Calculated properties

Task: estimate the r²SCAN+rVV10 result for platinum disulphide (PtS2) (P-3m1) (remark: doubtful: it includes the strain energy of another functional's geometry).
Answer: formation energy per atom -0.50 eV atom⁻¹
Experimentally, it has a formation enthalpy of -108.8 kJ/mol, or -0.3759 eV/atom.

Q: What does DFT-r2SCAN give for CdZnSn2O6 (R3)?
A: The formation energy per atom is -1.67 eV atom⁻¹.